- Sn4Cu4Er3 (space group Immm): DFT-r2SCAN Cu–Cu nearest-neighbor distance 2.59 Å, first-neighbor distance r(Cu–Sn) 2.60 Å, first-neighbor distance r(Er–Sn) 3.01 Å